Simulation summary

Crystal	Space group	System	Functional	Calculated bandgap [eV]	lab value
GaAl2As3	P63mc	(10-10) surface, 6.9 Å film	PBEsol+D3(BJ)	1.4	-
(001) vanadium monoboride surface	No. 62	8.5 Å film	HSE06	0.0	bulk VB (Cmcm): band gap = 0 eV (metallic, no gap)